PBEsol+D3 run on Zn₆InGa₈ (No. 148), (0001)-oriented surface, 9.4 Å film (remark: doubtful: it includes the strain energy of another functional's geometry) finished: surface energy = 0.92 J/m²
HSE06 run on YRhAuAg (No. 47), point defect Cd(Ag), 1 in 8 finished: electronic density of states near the Fermi level (within about 0.4 eV) = 0.250 states/eV per atom
MACE-MPA-0 (machine-learned potential) run on NiPdAu₄Sn₈ (No. 12) finished: polycrystalline shear wave velocity = 1.291 km/s, Debye temperature Θ_D from the average sound velocity = 152.2 K
r2SCAN run on BaAu₂SnSb (No. 119), neutral point defect Sb(Sn), 25-atom cell finished: mean outward displacement of first-shell atoms from the defect site = 0.054 Å, max. displacement of host atoms = 0.070 Å
r2SCAN run on KCO₂H (No. 63), (100)-oriented surface, 8.8 Å film finished: ionization potential (IP) = 7.07 eV
AM05 run on Pb₆S₅Se (No. 47), point defect Sb(S) (site 3 of 3), 1 in 10 (remark: doubtful) finished: total spin magnetic moment of the cell = 0.007 μB, largest atomic spin magnetic moment = 0.000 μB
PBEsol run on La₂Al₂SiGeO₁₀ (No. 5) finished: m_e* = 0.45 m₀
PET-OMat-S (machine-learned potential) run on Zr₃Ru₂NiGa₃ (No. 189), (101̄0)-oriented surface, 18.4 Å film finished: surface energy = 1.78 J/m²
r2SCAN run on Ir₂Pt (No. 164) finished: unit-cell parameter a = 2.743 Å, unit-cell parameter c = 6.707 Å, density ρ = 22.02 g/cm^3, average nearest-neighbor distance = 2.690 Å, minimum interatomic distance = 2.663 Å
PBEsol+D3(BJ) run on Zn6S5Se (C2), neutral S vacancy (site 2 of 3), 36-atom cell, from the pure elements (remark: doubtful: it includes the strain energy of another functional's geometry) finished: formation enthalpy = 4.37 eV
PBEsol run on MgLuAlO₄ (No. 160), (112̄0)-oriented surface, 5.0 Å film finished: E_vac − E_CBM = 2.21 eV
HSE06 run on MnNiS₂O₈ (No. 164) finished: largest atomic spin magnetic moment = 4.576 μB
BLYP run on chalcopyrite CdGeP2 (I-42d), Au substituting for Ge, 1 in 10 (remark: doubtful: it includes the strain energy of another functional's geometry) finished: energy of substitution = 1.56 eV
PBEsol run on Cd₂HgZn₂Se₅ (No. 160), (112̄0)-oriented surface, 4.2 Å film finished: ionization potential (IP) = 5.69 eV
PBEsol run on RhIn₄ (No. 10) finished: electronic density of states near the Fermi level (within about 0.4 eV) = 0.488 states/eV per atom
r2SCAN run on Y₄Sc₃GaC₄O₄ (No. 6) finished: ΔH_mix relative to YScCO (R3̄m) and YGaCO (R3̄m) = 14.75 meV/atom